Hf<sub>3</sub>N in R-3c, Sb at infinite dilution by r²SCAN → heat of solution of Sb on N's site 2.60 eV, heat of solution of Sb on N's site at saturation 4.19 eV, change of volume by one atom of Sb on N's site 27.6 Å³
ZrTi<sub>7</sub>N<sub>8</sub> in Fm-3m, Sb at infinite dilution by r²SCAN → heat of solution of Sb on N's site 6.53 eV, heat of solution of Sb on N's site at saturation 7.18 eV, change of volume by one atom of Sb on N's site 21.6 Å³